Calculated properties

Formula  Space group  Case  Functional  V/N [Å³ per atom]
CoWO3F2  Cmcm  -  PBE+U  13.3
chromium indium silicide Cr$_{6}$InSi  Pm-3  (001) in-plane biaxial strain of -1%  PBEsol  12.1
barium cobalt fluoride Ba$_{2}$CoF$_{6}$  I4/mmm  -  r2SCAN  14.9
In$_{5}$N$_{2}$As$_{2}$Sb  Cm  -  PBEsol  23.1
intermetallic Ti$_{2}$Pt$_{3}$Ni$_{3}$  Pmmm  -1% axial strain in the [010] direction  PET-OMat-S (machine-learned potential)  13.5
potassium samarium selenide KSmSe$_{2}$  R-3m  -  PBEsol  29.6
Ti6Ga2Se  Fm-3m  -  r2SCAN  17.7
intermetallic CrPd$_{3}$Au  C2/c  FM  PBEsol  14.8
PoPBr  P3m1  -  PET-MAD-S 1.6+D3(BJ) (machine-learned potential)  28.9
Pd$_{2}$Si$_{3}$Ge  Pn-3m  -  PBEsol  16.4
SrPt$_{2}$SiGe  I4mm  -  r2SCAN  19.4
Mg$_{2}$Hg$_{3}$S$_{4}$Se  I-4m2  -  AM05  25.5